Simulation summary

When an Y substitutional on Ti in baddeleyite-type titanium(IV) oxide (1 in 8) is calculated with vdW-DF3-opt1, the calculated widest gap in the density of states around E_F is 2.474 eV and the calculated E_LUMO − E_HOMO is 0.000 eV. Measurements on TiO2 (TiO2(B)) find a band gap of 3.0 eV (n-type).
When InCuBi (space group F-43m, cubic) is calculated with DFT-PBEsol (remark: doubtful), the density of electronic states g(E) within roughly 0.4 eV on either side of the Fermi level is 0.523 states/eV per atom.
We ran HISS on the (100) Rb₂TiCl₄Br₂ surface (space group I4/mmm, tetragonal) (10.7 Å film) (remark: doubtful: it includes the strain energy of another functional's geometry) and found that its surface energy per unit area is 0.08 J m-2.
When a sheet of ZrP2O6F2 (space group P-3m1) (1 layer) is calculated with r2SCAN-L (remark: doubtful: it includes the strain energy of another functional's geometry), the formation enthalpy is -2.77 eV/atom.
We ran DFT-r2SCAN on a neutral Cr vacancy defect in ZrCr₂Al₄ (space group I4/mmm, tetragonal) (28-atom cell) (remark: doubtful: the cells may differ in a second way, such as a distortion that only some of them made, so their differences needn't come from the stated change) and found that its density of electronic states g(E) within roughly 0.4 eV on either side of the Fermi level is 0.454 states/eV per atom.
We ran HSE12s on the (010) La₆BiSe₅ surface (space group C2/m, monoclinic) (19.5 Å film) and found that its calculated band gap is 0.00 eV.
We ran TM on Y2RuNi (space group P4/mmm) and found that its density of electronic states g(E) within roughly 0.4 eV on either side of the Fermi level is 0.482 states/eV per atom.
When a Sn substitutional on In (site 1 of 2) in In₂Al₄N₃P₃ (space group P1, triclinic) (1 in 4) is calculated with DFT-r2SCAN, the a is 3.553 angstrom, the unit cell dimension b is 6.078 angstrom, the unit-cell parameter c is 9.430 angstrom, the average nearest-neighbor distance at the 4-coordinate dopant site is 2.332 angstrom and the relative variation of the volume per atom is 0.684 %.
We ran evGW0@r2SCAN on GaAl₅N₅P (space group R3, rhombohedral) and found that its calculated widest gap in the density of states around E_F is 3.888 eV and its calculated E_LUMO − E_HOMO is 3.888 eV.
When the (110) surface of Pd2NiAu3Sn6 (space group C2/m) (4.0 Å film) is calculated with DFT-HSE06, the density of electronic states g(E) within roughly 0.2 eV on either side of the Fermi level is 0.348 states/eV per atom.
When a neutral interstitial H atom in La₈SiGe₅ (space group I-4, tetragonal) (28-atom cell) is calculated with DFT-r2SCAN (remark: doubtful: the average over energy may be far from the value at the Fermi level itself, and can even change the other way), the density of electronic states g(E) within roughly 0.4 eV on either side of the Fermi level is 0.522 states/eV per atom.
When the (110) Fe₂Pd₃Au surface (space group P4/mmm, tetragonal) (5.8 Å film) is calculated with DFT-r2SCAN, the work function Φ is 4.80 eV.
When a P substitutional on As in molybdenum monoarsenide (MoAs) (space group P3m1, trigonal) (1 in 18) is calculated with optPBE-vdW, the density of electronic states g(E) within roughly 0.4 eV on either side of the Fermi level is 0.485 states/eV per atom.
We ran DFT-PBEsol on HfTaVC₂ (space group R3m, rhombohedral) and found that its density of electronic states g(E) within roughly 0.4 eV on either side of the Fermi level is 0.430 states/eV per atom.
We ran DFT-HSE06 on Li14Cu2O9 (space group P-3) and found that its net magnetization is 0.08 Bohr magnetons per atom.
We ran DFT-r2SCAN on a N substitutional on O (site 1 of 3) in Ca₂Co₃O₈ (space group C2/m, monoclinic) (1 in 16) and found that its a is 10.87 angstrom, its unit cell dimension b is 5.704 angstrom, its unit-cell parameter c is 4.910 angstrom, its average nearest-neighbor distance at the 3-coordinate dopant site is 1.864 angstrom and its relative variation of the volume per atom is 0.237 %.
We ran optPBE-vdW on a Fe substitutional on Cr in CrPd₃Au₂ (space group P2/m, monoclinic) (1 in 4) and found that its density of electronic states g(E) within roughly 0.4 eV on either side of the Fermi level is 0.875 states/eV per atom, its spin polarization around the Fermi energy is -26.88 %, its total spin magnetic moment of the cell is 0.408 μ_B and its maximum spin magnetic moment on a single atom is 3.242 μ_B.
When Pt2Co4NiAl7 (space group Pm) is calculated with BEEF-vdW, the net magnetization is 0.20 Bohr magnetons per atom.
When Nb₂W₃Mo₄ (space group P-3m1, trigonal) is calculated with PET-MAD-S 1.6 (machine-learned potential), the formation enthalpy is -0.07 eV/atom.
We ran DFT (LDA) on the (100) surface of Zr5Ni2 (space group C2/c) (7.6 Å film) and found that its work function Φ is 3.24 eV.
We ran DFT-HSE06 on Al₅P₃Sb₂ (space group Imm2, orthorhombic) and found that its V/N is 23.7 Å^3/atom.
We ran DFT-r2SCAN on the (110) MnIr₂Al₃ surface (space group P4/mmm, tetragonal) (8.3 Å film) and found that its average nearest-neighbor distance is 2.549 angstrom, its distance between the top and bottom atomic planes of the slab is 6.723 angstrom and its shortest nearest-neighbor distance is 2.482 angstrom.
We ran DFT-r2SCAN on the (010) TaNi₄Ga surface (space group C2/m, monoclinic) (15.5 Å film) and found that its surface energy per unit area is 2.57 J m-2.
We ran DFT (LDA) on a free-standing 2D crystal of WMoSSe₃ (space group P2₁/m, monoclinic) (2 layers) and found that its E_vac − E_CBM is 3.99 eV.